DFT results

With transition-state theory on r2SCAN+rVV10, we obtain for the reaction [C2H5S]* + Mo(CO)6 → [C2H5S]Mo(CO)5* + CO at a full inhibitor layer of ethanethiol (bound by EtSH → C2H5S* + ½ H2; 6.1 per nm²), less one molecule per cell, on clean (110) surface of tungsten (1.48 nm² cell, gas at 10 Pa) (remark: not checked against measurements; an unconfirmed saddle; other bonds change too; with estimated vibrations) a log10 A (s⁻¹), reaction from the adsorbed state, 250 °C of 10.0 and a decadic logarithm of the rate coefficient in s⁻¹ for reaction out of the adsorbed state at 250 °C of 5.5.

With transition-state theory on r2SCAN+rVV10, we obtain for the reaction O-[C6H15Si]* + HfCp(NMe2)3 → O-Hf(C5H5)(NMe2)2* + [C6H15Si]NMe2 (HfCp(NMe2)3 = (cyclopentadienyl)tris(dimethylamido)hafnium) at a full inhibitor layer of butyl(dimethylamino)dimethylsilane (bound by SiMe2(nBu)(NMe2) + H* → SiC6H15* + C2H7N; 2.1 per nm²), less one molecule per cell, on a-SiO$_{2}$ slab with 4.1 surface OH per nm² (1.45 nm² cell, gas at 10 Pa) (remark: not checked against measurements; from a constrained structure, not a true saddle; one patch of a glass that a learned potential made; the slab has a lower form; with estimated vibrations) a log10 A (s⁻¹), reaction from the adsorbed state, 250 °C of 11.7 and a decadic logarithm of the rate coefficient in s⁻¹ for reaction out of the adsorbed state at 250 °C of -6.1.

With transition-state theory on r2SCAN+rVV10, we obtain for the reaction RuCpEt(CO)2 → Ru(C5H5)Et(CO)* + CO* (RuCpEt(CO)2 = dicarbonyl(cyclopentadienyl)(ethyl)ruthenium) at a full inhibitor layer of aniline (bound by aniline → C6H6N* + ½ H2; 1.9 per nm²) on bare Ru(0001) (1.57 nm² cell, gas at 10 Pa) (remark: not checked against measurements; the inhibitors move aside, over an unknown barrier; with estimated vibrations) a log10 A (s⁻¹), reaction from the adsorbed state, 250 °C of 13.1 and a decadic logarithm of the rate coefficient in s⁻¹ for reaction out of the adsorbed state at 250 °C of 12.3.

With transition-state theory on r2SCAN+rVV10, we obtain for the reaction MoOF4 → MoOF3* + F* at a full inhibitor layer of (dimethylamino)trimethylsilane (bound by SiMe3(NMe2) + H* → SiC3H9* + C2H7N; 2.7 per nm²) on a-Al$_{2}$O$_{3}$ slab with 7.2 surface OH per nm² (1.11 nm² cell, gas at 10 Pa) (remark: not checked against measurements; from a constrained structure, not a true saddle; one patch of a glass that a learned potential made; the slab has a lower form; with estimated vibrations) a log10 A (s⁻¹), reaction from the adsorbed state, 400 °C of 12.2 and a decadic logarithm of the rate coefficient in s⁻¹ for reaction out of the adsorbed state at 400 °C of 3.7.

With transition-state theory on r2SCAN+rVV10, we obtain for the reaction RuO4 → RuO4(H)* (in which the surface's Si-H bond parts, with what it took from the surface in brackets) on β-Si$_{3}$N$_{4}$(0001) surface terminated with 6.0 Si-H and 6.0 NH groups per nm² (1.50 nm² cell, gas at 10 Pa) (remark: this method missed its lab check on sticking probabilities; an electron probably moves on adsorption; the path was followed in a higher electronic state; with estimated vibrations) a log10 A (s⁻¹), reaction from the adsorbed state, 250 °C of 12.4 and a decadic logarithm of the rate coefficient in s⁻¹ for reaction out of the adsorbed state at 250 °C of 8.4.

Calculations on the reaction RuCp2 → C10H9Ru* + H* (by C-H scission, with the H going to the surface's N; RuCp2 = bis(cyclopentadienyl)ruthenium) at a full inhibitor layer of 3-hexyne (bound by hexyne → C6H9* + ½ H2; 2.8 per nm²), less one molecule per cell, on bare TiN(100) (1.78 nm² cell, gas at 10 Pa) with transition-state theory on r2SCAN+rVV10 (remark: not checked against measurements; with estimated vibrations) yield a log10 A (s⁻¹), reaction from the adsorbed state, 250 °C of 12.8 and a decadic logarithm of the rate coefficient in s⁻¹ for reaction out of the adsorbed state at 250 °C of 0.9.